Simulation summary

Task: estimate the r2SCAN on HSE06 geometries result for an aluminum–oxygen divacancy in theta-Al₂O₃ (charge 0, spin 1/2, on the Al site with 4 O at a mean 1.77 Å and the O site with 3 Al at a mean 1.83 Å, about Cs symmetry, nucleus: Al with 6 O at 1.88 to 1.96 Å, part of the defect, 3.6 Å from the atom with the most spin).
Answer: quadrupole coupling eQVzz/h of ²⁷Al 6.12 MHz and net spin on the atom (in its Voronoi cell) -0.001 electrons

Task: estimate the hybrid DFT (HSE06) result for As at the N position in w-AlN (charge +1, spin 1/2, about C3v symmetry, nucleus: Al with 4 N at 1.86 to 1.93 Å, 4.77 Å from the atom with the most spin, mean of 3 alike) (remark: the sign means little, as η is near 1).
Answer: quadrupole coupling eQVzz/h of ²⁷Al -5.94 MHz and field-gradient asymmetry η 0.96